Calculated properties

Task: estimate the LDA result for AbC/AbC-stacked HfSSe over SnS$_{2}$ (Se, Hf and S planes from the bottom up) (stacking notation starts at the bottom, capitals mark anions, common in-plane lattice imposed on the layers) (remark: not checked against measurements).
Answer: valence-band maximum (VBM) vs. vacuum above the slab -5.819 eV and CB edge position vs. top vacuum level -5.430 eV

Q: What does rev-vdW-DF2 with spin-orbit coupling give for a bilayer of ZrSSe (S-Zr-Se from the bottom) on GaSe in AbbA BaC stacking (sites lettered from the bottom, anions in capitals, strained to a common lattice) (remark: not checked against measurements)?
A: The valence band edge E$_{v}$ at the zone centre relative to the vacuum above the top surface is -5.985 eV, the layer 1 contribution to the VBM (layers counted from the bottom) is 2 %, the layer 2 contribution to the VBM (layers counted from the bottom) is 98 %, the vacuum-aligned CBM at M (top-side vacuum reference) is -5.360 eV, the layer-projected weight of the conduction band minimum (CBM) on layer 1 from the bottom is 2 % and the layer-projected weight of the conduction band minimum (CBM) on layer 2 from the bottom is 98 %.

Task: estimate the r²SCAN+rVV10 result for a Janus MoSSe homobilayer with atomic sequence S-Mo-Se-Se-Mo-S and stacking sequence AbA BcB from bottom to top (at 2 GPa vertical pressure, sites listed from the bottom up, capitals for anions) (remark: not checked against measurements).
Answer: valence band edge E$_{v}$ at the zone centre relative to the vacuum above the top surface -5.973 eV, layer 1 contribution to the VBM (layers counted from the bottom) 44 %, layer 2 contribution to the VBM (layers counted from the bottom) 56 %, E$_{CBM}$(K) − E$_{vac}$ (top side) -4.647 eV, layer-projected weight of the conduction band minimum (CBM) on layer 1 from the bottom 100 % and layer-projected weight of the conduction band minimum (CBM) on layer 2 from the bottom 0.00 %

Task: estimate the LDA result for a BP/MoSSe heterobilayer (BP above, MoSSe ordered S–Mo–Se bottom to top) in the AbA Ca stacking (stacking notation starts at the bottom, capitals mark anions, common in-plane lattice imposed on the layers) (remark: not checked against measurements).
Answer: valence-band maximum (VBM) vs. vacuum above the slab -5.216 eV and CB edge position vs. top vacuum level -4.506 eV

Q: What does rev-vdW-DF2 give for antiparallel (AP) GaSe-type AlSe on SnS$_{2}$, stacked AbC BaaB from bottom to top (stacking notation starts at the bottom, capitals mark anions, common in-plane lattice imposed on the layers) (remark: not checked against measurements)?
A: The valence-band maximum (VBM) vs. vacuum above the slab is -6.014 eV and the CB edge position vs. top vacuum level is -5.454 eV.

Task: estimate the LDA result for a parallel bilayer of GaSe-type AlSe in AbbA BccB stacking (stacking notation starts at the bottom, capitals mark anions) (remark: not checked against measurements).
Answer: valence-band maximum (VBM) vs. vacuum above the slab -5.761 eV and CB edge position vs. top vacuum level -4.222 eV

Q: What does HSE06 on r²SCAN+rVV10 geometries give for an AP-stacked bilayer of GaSe-structured AlTe with the AbbA CbbC stacking sequence (stacking notation starts at the bottom, capitals mark anions) (remark: not checked against measurements)?
A: The valence-band maximum (VBM) energy referenced to the upper vacuum level, at a fraction 0.12 of the path from Γ to K is -5.463 eV, the layer 1 contribution to the VBM (layers counted from the bottom) is 50 %, the layer 2 contribution to the VBM (layers counted from the bottom) is 50 %, the energy of the conduction band bottom at 0.91 of the Γ-to-M distance, measured from the vacuum level above is -3.439 eV, the layer-projected weight of the conduction band minimum (CBM) on layer 1 from the bottom is 50 % and the layer-projected weight of the conduction band minimum (CBM) on layer 2 from the bottom is 50 %.

Task: estimate the HSE06 on r²SCAN+rVV10 geometries result for Ga$_{2}$SSe (GaSe structure) bilayer, AbbA CbbC, layers ordered S-Ga-Ga-Se then Se-Ga-Ga-S going up (stacking notation starts at the bottom, capitals mark anions) (remark: not checked against measurements).
Answer: valence-band maximum (VBM) energy referenced to the upper vacuum level, at a fraction 0.17 of the path from Γ to K -6.336 eV, layer 1 contribution to the VBM (layers counted from the bottom) 50 %, layer 2 contribution to the VBM (layers counted from the bottom) 50 %, vacuum-aligned CBM at M (top-side vacuum reference) -3.678 eV, layer-projected weight of the conduction band minimum (CBM) on layer 1 from the bottom 50 % and layer-projected weight of the conduction band minimum (CBM) on layer 2 from the bottom 50 %

Task: estimate the HSE06 on r²SCAN+rVV10 geometries result for monolayer PtSe2 on a polar monolayer of CuGaP2Se6 (√3×√3 on 1×1 cells, rotated by 30°, the polar layer strained to fit, the polar layer's dipole away from PtSe2, which lies on its side without the Cu) (remark: not checked against measurements).
Answer: valence-band maximum (VBM) referenced to the upper vacuum level, at the zone-folded Γ point of the supercell -6.112 eV, layer 1 contribution to the VBM (layers counted from the bottom) 0.00 %, layer 2 contribution to the VBM (layers counted from the bottom) 100 %, CBM at Γ of the folded supercell Brillouin zone, referenced to the top vacuum level -4.744 eV, layer-projected weight of the conduction band minimum (CBM) on layer 1 from the bottom 97 % and layer-projected weight of the conduction band minimum (CBM) on layer 2 from the bottom 3 %

Q: What does LDA give for an α-In2Se3-type monolayer of In2SeTe2 (Se-In-Te-In-Te from the bottom) (relaxed from a polar start, fourfold metal below and sixfold above) (remark: not checked against measurements; rough, as the gap is nearly or fully closed; another form is lower than the polar one)?
A: The valence-band maximum (VBM) vs. vacuum above the slab is -5.411 eV and the CB edge position vs. top vacuum level is -5.488 eV.

Q: What does rev-vdW-DF2 give for a bilayer of SnSSe (S-Sn-Se from the bottom) in AbC BcA stacking (sites lettered from the bottom, anions in capitals) (remark: not checked against measurements)?
A: The valence-band maximum (VBM) vs. vacuum above the slab is -5.914 eV and the CB edge position vs. top vacuum level is -5.453 eV.

Q: What does GGA-PBEsol give for an α-In$_{2}$Se$_{3}$-type In$_{2}$S$_{2}$Se monolayer ordered S-In-Se-In-S upward (initialized polar with the tetrahedrally coordinated metal underneath the octahedrally coordinated one, then relaxed) (remark: not checked against measurements; another form is lower than the polar one)?
A: The valence-band maximum (VBM) vs. vacuum above the slab is -6.598 eV and the CB edge position vs. top vacuum level is -5.850 eV.